Within r²SCAN, Si_C at the C core of the Lomer edge dislocation in SiC [F-43m, cubic] (Burgers vector 1/2⟨110⟩, line along ⟨110⟩, glide plane (001), core structure: 5/7 ring, one defect per 12.3 Å of line) (remark: this method missed its lab check in Si; the crystal between the cell's cores is strongly sheared) is found to have a defect–dislocation binding energy for q = 0, positive for attraction of 2.19 eV and a defect–dislocation binding energy for q = +1, positive for attraction of 2.34 eV.